Compound; Space group; Case; Theory; Smallest ħω of the three localized I modes in a rigid host lattice [meV]; ħω_2 of I in the frozen host (ω1 ≤ ω2 ≤ ω3) [meV]; Highest I vibrational frequency ħω in the rigid-lattice approximation [meV]
AlTiN2; I4_1/amd, #141; interstitial iodine (I_{i}), I replaces N and the displaced N goes off-lattice (lowest-energy site), neighbours 3 Al/3 Ti/11 N; r²SCAN; 27; 29; 33